First-principles data

Q: What does AM05 give for Cs₂AgAuF₆ in I4/mmm?
A: The conduction-band effective mass is 1.28 m0.

Q: What does r²SCAN give for Cd4HgS2Se3 in R3m?
A: The conduction-band effective mass is 0.07 m0.

Task: estimate the r²SCAN+D3(BJ) result for BiSb₇O₄S₈ in I4mm (remark: doubtful: the gap is so narrow that the bands may be inverted).
Answer: conduction-band effective mass 0.24 m0

Q: What does r²SCAN give for ZnSiO₃ (zinc metasilicate) in Pnc2?
A: The conduction-band effective mass is 0.33 m0.

Task: estimate the r²SCAN result for chalcostibite copper antimony disulfide.
Answer: conduction-band effective mass 0.37 m0

Task: estimate the TM result for Li₅CuO₄ in C2/m.
Answer: conduction-band effective mass 1.15 m0

Q: What does WC give for Mg₂ZnCdSSe₃ in Cm?
A: The conduction-band effective mass is 0.14 m0.

Task: estimate the r²SCAN+rVV10 result for a 2D slab of ordered W₀.₅Mo₀.₅Te₂ in Cmm2 (1 ML).
Answer: conduction-band effective mass 0.40 m0

Task: estimate the GGA-PBEsol result for ordered AlP₀.₂₅As₀.₇₅ in P3m1.
Answer: conduction-band effective mass 0.35 m0

Task: estimate the r²SCAN+D4 result for Rb₃Na₂AuSb₂ in R-3m.
Answer: conduction-band effective mass 0.21 m0

Task: estimate the r²SCAN result for Zr₂TiPd₃GeSi₂ in Imm2 (remark: doubtful).
Answer: conduction-band effective mass 0.83 m0

Q: What does GGA-PBEsol give for Li₂AgAsSeS₃ in Cm (remark: doubtful)?
A: The conduction-band effective mass is 0.42 m0.

Q: What does r²SCAN+D3(BJ) give for InAl₄GaTe₃Se₃ in Cm?
A: The conduction-band effective mass is 0.35 m0.

Q: What does GGA-PBEsol give for Li3Hg2In3SeS7 in P1?
A: The conduction-band effective mass is 0.19 m0.

Task: estimate the r²SCAN result for YAuO₂ in R-3m.
Answer: conduction-band effective mass 0.42 m0

Task: estimate the r²SCAN result for RaPo in Fm-3m (remark: doubtful).
Answer: conduction-band effective mass 0.15 m0

Q: What does r²SCAN give for Rb₄K₄Ag₄As₃P in Cm?
A: The conduction-band effective mass is 0.45 m0.

Task: estimate the HSE06 result for CaZrAs₂O₈ in C2/m.
Answer: conduction-band effective mass 0.85 m0

Q: What does GGA-PBEsol give for Cs₂N₃Br in P4/mbm?
A: The conduction-band effective mass is 0.69 m0.

Q: What does LDA give for Au4Mg2SiGeS6Se2 in Cm?
A: The conduction-band effective mass is 0.39 m0.

Task: estimate the rVV10 result for a sheet of AsSe2 in C2/m (1 layer).
Answer: conduction-band effective mass 0.34 m0

Task: estimate the HSE06 result for HMgOF in Pmn2₁.
Answer: conduction-band effective mass 0.47 m0

Q: What does vdW-DF-C09 give for a 2D slab of AgNCO in P2₁/m (2 layers thick)?
A: The conduction-band effective mass is 2.09 m0.

Task: estimate the LDA result for CdSbO₂Cl in P2₁/m.
Answer: conduction-band effective mass 0.74 m0

Q: What does HSE06+D3(BJ) give for W2S3Te in C2/m?
A: The conduction-band effective mass is 0.53 m0.

Task: estimate the HSE06 result for SrPb₂Te₃ in C2/m (remark: doubtful).
Answer: conduction-band effective mass 0.17 m0

Task: estimate the HSEsol result for Al₃GaP₂As₂ in P-1.
Answer: conduction-band effective mass 0.27 m0

Q: What does r²SCAN-L give for RbCaH3 in Pm-3m?
A: The conduction-band effective mass is 0.53 m0.

Q: What does r²SCAN give for In₂Ga₃As₄Sb in Imm2 (remark: doubtful: the gap is so narrow that the bands may be inverted)?
A: The conduction-band effective mass is 0.02 m0.

Q: What does r²SCAN give for Rb3Na6Sb2AsO12 in I222?
A: The conduction-band effective mass is 0.50 m0.

Task: estimate the HISS result for Fr₂ThI₆ in P-3m1 (remark: doubtful).
Answer: conduction-band effective mass 1.23 m0

Q: What does GGA-PBEsol give for pseudobrookite-type Sc₂TiO₅?
A: The conduction-band effective mass is 3.16 m0.